compound, space group, case, method, remark, result
wz-Zn0.67Mg0.33O alloyed with Se at an anion fraction of 4.17%, -, "relaxed lattice parameters and positions (zero stress), one Zn32Mg16O46Se2 SQS, no configurational averaging", DFT (LDA), not checked against measurements, static permittivity perpendicular to c (at fixed strain) 7.95; static permittivity along c (at fixed strain) 9.09
disilicon dinitride oxide (Si2N2O), Cmc21, "(N_O–O_N) defect complex, most stable geometry for each charge state", DFT-HSE06, the supercell may bias an open shell's anisotropy; not checked against measurements, "lowest principal value of the elastic dipole (positive if it expands the crystal) (charge +1, Fermi level at the valence band top) -4.0 eV; middle principal value of the elastic dipole (positive if it expands the crystal) (charge +1, Fermi level at the valence band top) -1.8 eV; highest principal value of the elastic dipole (positive if it expands the crystal) (charge +1, Fermi level at the valence band top) 1.8 eV"
the reaction Rh(MeCp)(chd)* → Rh(cyclo[C(CH2)CHCHCHCH])(chd)* + H* on Rh(111) precovered with 7.6 CO per nm², -, "1.57 nm² cell, chd: 1,3-cyclohexadiene", r2SCAN+rVV10//rev-vdW-DF2, the same calculation in rev-vdW-DF2 missed its lab check on clean surfaces' barriers; the slab's lower magnetic state isn't used, "activation barrier from the adsorbed reactant 0.29 eV; energy of the transition state less that on the clean surface, both relative to the gas -0.90 eV"
α-cristobalite SiO2(101) slab bearing 4.9 single silanols (≡Si-OH) per square nanometer of surface, -, "band of the C-C stretch of CH3 bonded to C (mixed with the skeletal bend at C bonded to three C and Hf; 2 modes per cell) at the reacting site after the step O-H* + Hf(MeCp)2Me(OMe) → O-Hf(MeCp)2Me* + MeOH, A_cell = 1.6 nm²", DFT-PBEsol, not checked against measurements; the product may have lower forms, "infrared intensity (per cell, field normal to the surface) 0.6 km/mol"
reaction CuI* → Cu* + I* on Al/Cu-terminated η2-CuAl(001) (axes b < c < a), -, -, RPBE//rev-vdW-DF2, this method puts whole depositions too far uphill, reaction energy (each species adsorbed separately) 0.33 eV
"hydroxylated β-Ga2O3(010), with 5.8 terminal OH and 5.8 bridging OH per nm²", -, "Si atom (in Cl5Si2; bonded to 3 Cl and Si) of the adsorbed product of the step O-H* + Si2Cl6 → O-Si(SiCl3)Cl2* + HCl (SiCl3 = trichlorosilyl), coverage 0.73 per nm²", r2SCAN+rVV10, the product may have lower forms, shortest bond length Si-Cl 2.03 Å; longest bond length Si-Cl 2.08 Å; bond length Si-Si 2.34 Å; height above the adsorbate-free surface's top heavy atom 2.4 Å
zirconium diboride (ZrB2), P6/mmm, Fe_Zr center, RPBE on r2SCAN geometries, not checked against measurements; may not be converged with the cell's size, solution energy (against bulk Fe and bulk Zr) 3.80 eV
amorphous Ta2O5 with 4.7 OH per nm², -, "etch step *Ta + *OH + HI(g) → *Ta-I + H2O(g) (HI turning OH into H2O), at a site with one Ta that starts bonded to O at 1.86, O at 1.90, O at 1.93, O at 1.97, O at 2.16 and O at 2.17 Å, 1.27 nm² cell", r2SCAN+rVV10, "one patch of a glass that a learned potential made; the surface is metastable, as it has a lower form", length of the new Ta-I bond in the product 2.81 Å